According to r2SCAN meta-GGA, Ca$_{2}$GeN$_{2}$ (space group #64) has a ΔH$_{f}$ of -0.96 eV atom⁻¹.

According to r2SCAN meta-GGA, SrGaOsO$_{6}$ (space group #149) has a ΔH$_{f}$ of -1.85 eV atom⁻¹.

According to r2SCAN+U, Rb3TlPu2O9 (space group P-3m1) has a ΔH$_{f}$ of -2.10 eV atom⁻¹.

At the r2SCAN+U level, Li$_{2}$MnCr$_{3}$O$_{8}$ (space group #12) shows a ΔH$_{f}$ of -2.25 eV atom⁻¹.